DFT results

Task: estimate the SCAN result for a neutral missing In atom (v_In) (site 1 of 2) in indium aluminum antimonide (InAl2Sb3) in P1 (24-site supercell).
Answer: theoretical largest gap near EF 0.706 eV and theoretical HOMO-LUMO gap 0.000 eV